* NbW (P4/nmm), (100) surface, 11.3 Å film: LDA (remark: doubtful: it includes the strain energy of another functional's geometry) surface energy 3.05 J/m²
* SnAg2Se3(010) surface (Cmc21), slab thickness = 3.7 Å: r²SCAN surface energy 0.26 J/m²